PBE0-D3(BJ)//ωB97X-D3(BJ) gives Br⁻ production by DEA to gas-phase SO2Br with SO2 as the neutral fragment (remark: not checked against measurements) an Eth (thermochemical, 0 K) of -2.94 eV.
ωB97M-V//ωB97X-D3(BJ) predicts that ion-pair production in the gas phase (e + BH(CO) → CO⁺ + BH⁻ + e) (remark: not checked against measurements; unsure, as CCSD(T) disagrees) has an Eth (thermochemical, 0 K) of 16.00 eV.
PBE0-D3(BJ)//ωB97X-D3(BJ) gives the electron-induced loss of a singly charged oxygen cation from gas-phase Ge(O)H2 leaving neutral GeH2 and 2 free electrons (remark: not checked against measurements) an Eth (thermochemical, 0 K) of 18.26 eV.
ωB97M-V//ωB97X-D3(BJ) predicts that F⁻ production by DEA to gas-phase SiF(NH2) with Si(NH2) as the neutral fragment (remark: not checked against measurements) has an Eth (thermochemical, 0 K) of 3.06 eV.
PBE0-D3(BJ)//ωB97X-D3(BJ) gives the gas-phase dissociative ionization e⁻ + InMeBr2 → InBr2⁺ + CH3 + 2 e⁻ (remark: not checked against measurements) an Eth (thermochemical, 0 K) of 10.33 eV.
B2GP-PLYP-D3(BJ)//ωB97X-D3(BJ) predicts that the gas-phase ion-pair formation e⁻ + PH2(OiPr) → PH2⁻ + OiPr⁺ (rearranged) + e⁻ (remark: not checked against measurements) has an Eth (thermochemical, 0 K) of 7.87 eV.
ωB97M-V//ωB97X-D3(BJ) predicts that the electron-induced loss of a singly charged chlorine cation from gas-phase SbClBr leaving neutral SbBr and 2 free electrons (remark: not checked against measurements) has an Eth (thermochemical, 0 K) of 16.18 eV.
B2GP-PLYP-D3(BJ)//ωB97X-D3(BJ) predicts that the gas-phase dissociative ionization e⁻ + MoCl5(NHtBu) → MoCl5⁺ + NHtBu + 2 e⁻ (remark: not checked against measurements; the neutral has a lower form) has an Eth (thermochemical, 0 K) of 10.80 eV.
CCSD(T)//ωB97X-D3(BJ) predicts that the gas-phase dissociative electron attachment e⁻ + P(tBu)Cl2 → PCl2 + tBu⁻ (remark: not checked against measurements) has an Eth (thermochemical, 0 K) of 2.86 eV.
PBE0-D3(BJ)//ωB97X-D3(BJ) gives the gas-phase dissociative ionization e⁻ + WOCl4(NHMe2) → WCl4(NHMe2) + O⁺ + 2 e⁻ (remark: not checked against measurements) an Eth (thermochemical, 0 K) of 19.42 eV.
r2SCAN-D4//ωB97X-D3(BJ) predicts that the gas-phase dissociative electron attachment e⁻ + MoCp2F2 → MoCpF2⁻ + Cp (remark: not checked against measurements) has an Eth (thermochemical, 0 K) of 1.23 eV.
CCSD(T)//ωB97X-D3(BJ) predicts that the dissociative (e,2e) ionization of gas-phase V(NH2) to NH2⁺ and neutral V (remark: not checked against measurements; a ground state's spin is unsure) has an Eth (thermochemical, 0 K) of 14.49 eV.